Computed values

r2SCAN+rVV10 run on CuAu(101) on RhSi(001) (FeSi structure) finished: work of separation = 2.48 J/m², work of adhesion (at most twice the metal's surface energy) = 2.48 J/m², contact angle = 40 degrees, spacing = 2.02 Å
DFT-r2SCAN run on BP in F-43m (remark: a coarse k-mesh leaves it low) finished: electronic permittivity = 8.6; vs expt.: electronic permittivity 8.6 (zincblende)
r2SCAN with HSE06 band edges run on HfGe2 on top of β-Ga2O3(001) (remark: this method failed its lab check) finished: electron barrier = 0.04 eV, hole barrier = 4.15 eV
DFT-r2SCAN run on Ti3Sb on top of Si(100) finished: interface energy = 0.17 J/m²
HSE06 with spin–orbit coupling run on Si0.03125Ge0.96875/In0.3125Al0.1875Ga0.5P, strained to Ge (110) (remark: this method failed a lab check: barrier for electrons) finished: electron barrier from the first layer into the second = 0.370 eV
r2SCAN+rVV10 with HSE06 band edges run on tetragonal CdSnP2(110)/cubic CdS(110) heterostructure (remark: not checked against measurements) finished: valence offset (film less substrate) = 1.03 eV, conduction offset (film less substrate) = 0.11 eV
r2SCAN+rVV10 run on Pnma Ru4Si3(001) on Pm-3m NdCd(110) finished: work of separation = 3.39 J/m², shortest distance across = 2.77 Å, contact potential = 1.12 eV
r2SCAN+rVV10 with HSE06 band edges run on tetragonal Ba2HfS4(110)/hexagonal WS2(0001) heterostructure finished: valence offset (film less substrate) = -0.91 eV, conduction offset (film less substrate) = -0.79 eV
r2SCAN+rVV10 with HSE06 band edges run on Fm-3m NiSi2(111) on R3m MoS2(0001) (remark: this method failed a lab check: a barrier's change between two metals on one substrate) finished: electron barrier = 0.42 eV, hole barrier = 0.99 eV
r2SCAN with HSE06 band edges run on crystalline NbW on a HfO2 substrate, interfacial oxygen 4.5 nm⁻² (remark: a learned potential made the glass; doubtful) finished: hole barrier = 3.783 eV
HSE06 with spin–orbit coupling run on In0.375Ga0.625As0.625P0.375/AlAs, strained to GaAs (001) finished: electron barrier from the first layer into the second = 0.218 eV, hole barrier from the first layer into the second = 0.501 eV, computed first layer's gap = 1.252 eV, computed second layer's gap = 1.971 eV
r2SCAN+rVV10 run on fcc Ni(100)/cubic CsH(100) interface (remark: this method failed a lab check: work of separation) finished: work of separation = 1.29 J/m²
r2SCAN+rVV10 with HSE06 band edges run on tetragonal CuGaSe2(101)/tetragonal CuInSe2(101) heterostructure (remark: not checked against measurements) finished: valence offset (film less substrate) = -0.02 eV, conduction offset (film less substrate) = 0.60 eV
r2SCAN+rVV10 run on Li(110)–NiGe(011) interface finished: spacing = 1.36 Å
DFT-r2SCAN run on crystalline WZr on a ZrO2 substrate, interfacial oxygen 2 nm⁻² (remark: a learned potential made the glass) finished: work function of the parted electrode = 4.129 eV, unrelaxed work of separation = 4.139 J/m²
r2SCAN+rVV10 run on 1L MoSi2N4 on an Y(10-10) electrode finished: unrelaxed work of separation = 0.543 J/m², spacing = 2.56 Å, work function of the contact = 3.436 eV, change of vacuum level on adding the sheet = -0.111 eV